Simulation summary

Q: What does rev-vdW-DF2 give for O2* → 2 O* on CO-precovered Ru(0001) (5.9 CO/nm²) (supercell area of 1.02 nm²) (remark: this method missed its lab check on clean surfaces' barriers; no saddle, as the path falls straight to the products)?
A: The energy of the proposed path's top above the separately adsorbed products is 3.64 eV.

Q: What does r²SCAN molecular dynamics give for the recoil ejection of SiCl from the surface of Cl-substituted H:Si(100)-(2×1) (1.7 Cl/nm² replacing H, originally one H per dimer atom) (single trajectory, recoil energy 10.16 eV, whole SiCl group kicked along the outward surface normal, 3 Si–Si bonds to the surface, group's Si atom 1.95 Å below the topmost atom, 1.18 nm² cell, 0 K)?
A: The gain in potential energy (at 115.71 fs) is 8.09 eV and the gain in potential energy (at 150.91 fs) is 8.21 eV.

Task: estimate the hybrid DFT (HSE06) result for the Vac_O–Al_Y complex in cubic Y2O3 (charge -1, spin 1/2, on the Y site with 6 O at a mean 2.28 Å, about C1 symmetry, nucleus: Y with 5 O at 2.18 to 2.34 Å, 4.12 Å from the atom with the most spin) (remark: hardly checked against measurements for such a metal; the orbital term is left out, and may be large; the isotropic part lacks core polarization).
Answer: isotropic ⁸⁹Y hyperfine coupling a -76.2 MHz and axial ⁸⁹Y hyperfine coupling b (A∥ = a + 2b) -5.51 MHz

Task: estimate the rev-vdW-DF2 result for the reaction AlF* → Al* + F* on Al-terminated Ni2Al3(10-11).
Answer: Al-F distance in the transition state (breaking bond) 2.73 Å, magnitude of the transition state's imaginary frequency (rigid slab) 48 cm-1, net Bader charge on the adsorbate in the transition state -0.78 e and zero-point correction to the forward barrier -0.02 eV

Q: What does LAK on r²SCAN geometries give for an O atom (bonded to 2 In, 1 Ga and 1 Zn; 2.74 Å from the defect) at interstitial H (charge -1; as a hydroxyl; nearest metals Zn at 2.2 Å, Zn at 2.4 Å, Zn at 2.5 Å, In at 3.0 Å and In at 3.1 Å) in amorphous In-Ga-Zn oxide (In:Ga:Zn = 3:2:1) (remark: such values missed their lab check; a learned potential made the glass; the structure isn't a minimum in HSE06; it may ionize in a larger cell; metals trap two of the electrons, and in HSE06 such forms are almost never as stable as charge +1)?
A: The quadrupole coupling C_Q of ¹⁷O is 3.66 MHz.

Q: What does LAK on r²SCAN geometries give for an O atom (bonded to 1 In and 2 Zn at 1.87 to 2.22 Å) in amorphous In-Ga-Zn oxide (In:Ga:Zn = 1:3:6) (defect-free, quenched sample 5) (remark: such values missed their lab check; a learned potential made the glass)?
A: The quadrupole coupling C_Q of ¹⁷O is 1.77 MHz.

Task: estimate the DFT (r2SCAN) result for H GB diffusion, Σ13 (510)[001] symmetric tilt boundary in bcc Mo (remark: this method missed its lab check).
Answer: segregation energy from its most stable site in bulk Mo (negative if bound) -0.99 eV

Q: What does DFT (r2SCAN) give for a Zn atom (bonded to 4 O; 2.79 Å from the defect) at an O vacancy with one H 2.7 Å away (charge -1; as H on metal; the missing O was bonded to 2 In and 2 Zn; the metals nearest to the vacant site are In at 1.7 Å, Zn at 1.9 Å, In at 2.0 Å, Zn at 2.7 Å and Ga at 3.6 Å) in amorphous In-Ga-Zn-O (In:Ga:Zn = 5:1:6) (remark: not checked against measurements; a learned potential made the glass; it may ionize in a larger cell; metals trap two of the electrons, and in HSE06 such forms are almost never as stable as charge +1; without the cell's charged background, about 0.2 eV higher per unit of positive charge; with the core hole its sign may differ)?
A: The initial-state Zn 1s binding-energy shift (relative to its element's mean in the defect-free film) is 0.13 eV and the initial-state Zn 1s binding-energy shift (relative to the same atom without the defect) is -0.06 eV.

Task: estimate the CCSD(T)//ωB97X-D3(BJ) result for the silyl-transfer reaction RuOF4 + SiH2Cl2 → RuO(SiHCl2)F3 + HF in the gas phase (remark: not checked against measurements; its basis overbinds saddles with such heavy atoms, so the barrier is probably too low).
Answer: activation enthalpy at 298 K (from separated reactants, singlet path) 120.0 kJ/mol

Q: What does LAK on r²SCAN geometries give for an O atom (bonded to 1 In and 2 Ga at 1.85 to 2.12 Å) in indium gallium oxide (amorphous, 1 In per 5 Ga) (quenched structure 7, no defects) (remark: such values missed their lab check; a learned potential made the glass)?
A: The quadrupole coupling C_Q of ¹⁷O is 5.34 MHz.

Q: What does DFT (PBEsol) give for the band of the antisymmetric C-H stretch of CH3 bonded to Si (6 modes per cell) at the reacting site after the step O-H* + SiMe3(NMe2) → O-SiMe3* + HNMe2 on surface-hydroxylated α-Al2O3(1-102) with both non-bridging (4.1 nm⁻²) and bridging (4.1 nm⁻²) OH (1.2 nm² surface cell) (remark: not checked against measurements; the product may have lower forms)?
A: The infrared intensity (per cell, field normal to the surface) is 12 km/mol.

Task: estimate the transition-state theory on HSE06-D3(BJ)//r²SCAN+rVV10 result for the etch step (*O)3Si(OCH3) + HF(g) → (*O)3SiF + CH3OH(g) (HF replacing OCH3) on α-cristobalite SiO2(101) with 4.9 OCH3 per 100 Å² (cell area 1.63 nm²) (remark: r2SCAN+rVV10 missed its lab check on barriers).
Answer: log10 of the rate of crossing the barrier in s⁻¹ (from the gas at 1 Torr, per free site, 25 °C) -12.1, log10 of the rate of crossing the barrier in s⁻¹ (from the gas at 1 Torr, per free site, 250 °C) -6.0, log10 of the rate of crossing the barrier in s⁻¹ (from the gas at 1 Torr, per free site, 600 °C) -2.8, log10 of the rate constant of crossing the barrier in s⁻¹ (from the adsorbed state, 25 °C) -8.8, log10 of the rate constant of crossing the barrier in s⁻¹ (from the adsorbed state, 250 °C) 0.1 and log10 of the rate constant of crossing the barrier in s⁻¹ (from the adsorbed state, 600 °C) 4.8

Q: What does r²SCAN with a full core hole give for an O atom (neighbours Ga at 1.82 Å (which has 4 O), In at 2.08 Å (4 O), In at 2.17 Å (5 O); 2.42 Å from the defect) at an O vacancy (charge +2; the missing O was bonded to 3 In and 1 Ga; nearest metals Ga at 2.2 Å, In at 2.3 Å, In at 2.8 Å and Ga at 3.9 Å) in amorphous In-Ga-Zn-O (In:Ga:Zn = 10:1:1) (1 eV broadening, energies calibrated against the measured ZnO peak) (remark: not checked against measurements; a learned potential made the glass; includes a lasting rearrangement of the glass)?
A: The peak cross-section of the O K-edge absorption (1st of 2 peaks) is 0.92 Mb and the peak cross-section of the O K-edge absorption (2nd of 2 peaks) is 0.88 Mb.

Q: What does r²SCAN molecular dynamics give for the recoil ejection of Hf from the surface of HfO2(-111) (monoclinic, clean surface) (kick along the outward normal to the Hf atom, which has 6 Hf-O bonds to the surface and lies 0.91 Å below the highest atom, 1.31 nm² cell at 0 K, one trajectory after a recoil of 17.38 eV, the departing fragment being the kicked atoms with any ligands that hung on them, less any that have broken away)?
A: The magnetic moment within the departing fragment's atomic spheres (at 143.48 fs) is 0.00 μB, the magnetic moment within the departing fragment's atomic spheres (at 187.42 fs) is 0.00 μB and the magnetic moment within the departing fragment's atomic spheres (at 246.3 fs) is 0.00 μB.

Q: What does PBEsol on rescaled r²SCAN geometries give for P trapped at a vacancy of Nb in NbSi2 (P6222) (remark: not checked against measurements)?
A: The log10 of the vacancies per host atom needed to trap half of the P (100 °C) is -38.0, the log10 of the vacancies per host atom needed to trap half of the P (400 °C) is -21.7 and the log10 of the vacancies per host atom needed to trap half of the P (800 °C) is -14.2.

Q: What does PBEsol on r²SCAN geometries give for F on O's site (2.1 Å into the orthorhombic Hf0.5Zr0.5O2 from the electrode's outer plane that the polarization points towards; nearest its centre are F at 0.0 Å, Hf at 2.2 Å and W at 2.2 Å) in a stack of orthorhombic Hf0.5Zr0.5O2 film between (001)-oriented tungsten electrodes (remark: atoms' shifts narrowly missed their lab check; one small model of the interface)?
A: The initial-state Hf 4f binding-energy shift caused by the defect (one atom 2.2 Å from the defect's centre, the lower in value of 2 sorts there) is 0.09 eV, the initial-state Hf 4f binding-energy shift caused by the defect (one atom 2.2 Å from the defect's centre, the higher in value of 2 sorts there) is 0.30 eV, the initial-state W 4f binding-energy shift caused by the defect (one atom 2.2 Å from the defect's centre) is -0.09 eV, the initial-state O 1s binding-energy shift caused by the defect (one atom 2.5 Å from the defect's centre) is 0.04 eV, the initial-state O 1s binding-energy shift caused by the defect (one atom 2.7 Å from the defect's centre) is 0.06 eV and the initial-state O 1s binding-energy shift caused by the defect (one atom 2.8 Å from the defect's centre) is 0.05 eV.

Q: What does RPBE//rev-vdW-DF2 give for the decomposition of SiHBr2* to SiBr2* and H* on the Sc/Si-terminated (010) surface of ScSi indexed with c < a < b (remark: an adsorbate has partly split; only an estimate, as no saddle converged)?
A: The activation barrier from the adsorbed reactant is 0.39 eV.

Q: What does ωB97M-V/SMD//B3LYP-D4 with no outer waters give for aqueous [Co(C3H4N2)2(H2O)4]³⁺ (octahedral, singlet, ligand bound by 2 ring N, protonated at ring N ×2; ligand, in any protonation state: pyrazole)?
A: The HOMO energy is -10.265 eV, the LUMO energy (may be a diffuse state) is -1.289 eV, the continuum solvation energy is -1741.4 kJ/mol and the dipole moment (about the center of mass) is 14.75 D.

Q: What does PBEsol ΔSCF on r²SCAN+rVV10 geometries give for a Si atom (in C3H9Si; bonded to 3 C, and to O of the surface) of reacted SiHMe3 (split into C3H9Si (on O) and H (on Zn)) on hydroxyl-terminated wurtzite ZnO(0001) with bridging OH at a surface density of 5.6 nm⁻² (coverage 0.92 × 10¹⁴ cm⁻²) (remark: not checked against measurements; the slab has an unscreened polarization field; other products may be lower)?
A: The core-level Si 2p3/2 binding-energy shift (relative to Si bonded to H and 3 C in gaseous SiHMe3) is -2.49 eV.

Task: estimate the DFT (r2SCAN) result for a free-standing 1.31 nm thick (110) film of Ru2Al3 (I4/mmm) (6 atomic layers thick, [1-10] transport at 300 K, states projected onto atom-centered spheres).
Answer: share of the ballistic conductance (layer 1 from the top, Al/Ru) 27.4 %, share of the ballistic conductance (layer 2 from the top, Al/Ru) 12.1 % and share of the ballistic conductance (layer 3 from the top, Al/Ru) 10.4 %

Q: What does LAK on r²SCAN geometries give for an O atom (bonded to 1 In and 2 Ga; to 2 In and 2 Ga without the defect; 2.29 Å from the defect) at interstitial H (charge -1; as a hydroxyl; nearest metals In at 2.4 Å, Ga at 2.5 Å, In at 2.8 Å, In at 2.8 Å and In at 3.2 Å) in amorphous In-Ga-Zn-O (In:Ga:Zn = 2:1:1) (remark: such values missed their lab check; a learned potential made the glass; it may ionize in a larger cell; metals trap two of the electrons, and in HSE06 such forms are almost never as stable as charge +1; includes a lasting rearrangement of the glass; the sign means little, as η is near 1)?
A: The quadrupole coupling C_Q of ¹⁷O is -3.31 MHz.

Task: estimate the r²SCAN+rVV10 result for a shorted capacitor of polar (Pca21) Hf0.5Zr0.5O2 (001) between Ti-ended TiN(111) electrodes (8 cation planes thick, ordered alloy, rock-salt TiN strained to fit the film, abrupt single-domain model, polarization counted from cubic fluorite, with Ta in place of the metal of the electrode's first plane at its top interface, polarized away from the top interface, planes counted from the interface that the polarization points away from) (remark: not checked against measurements; the film became distorted at an interface).
Answer: mean cation Bader charge in cation plane 7 2.54 e and mean cation Bader charge in cation plane 8 1.95 e

Q: What does HISS give for a Si vacancy with added H near the interface of SiO2 on Si(001) (model 2) (2.7 Å into the Si from interface 1) (remark: one site in one model; includes a wider rearrangement of the stack; not checked against measurements)?
A: The binding energy (positive if bound) relative to a free H atom (charge +1 before and after) is 2.79 eV, the binding energy (positive if bound) relative to a free H atom (charge 0 before and after) is 3.10 eV, the binding energy (positive if bound) relative to a free H atom (charge -1 before and after) is 2.99 eV, the binding energy (positive if bound) relative to a free H atom (Fermi level at the VBM of Si) is 2.79 eV, the binding energy (positive if bound) relative to a free H atom (Fermi level at mid-gap of Si) is 3.10 eV and the binding energy (positive if bound) relative to a free H atom (Fermi level at the CBM of Si) is 2.99 eV.

Task: estimate the DFT (LDA) result for antipolar orthorhombic (Pbca) Hf0.5Zr0.5O2 with Sr on 3.12% of the cation sites and compensating vacancies on 1.56% of the O sites (clamped to the polar phase's (111) plane at -1% biaxial strain, in its own lowest orientation, one quasi-random Zr16Hf15SrO63 cell) (remark: not checked against measurements).
Answer: shortest edge of the pseudocubic cell 4.967 Å, middle edge of the pseudocubic cell 5.028 Å and longest edge of the pseudocubic cell 5.187 Å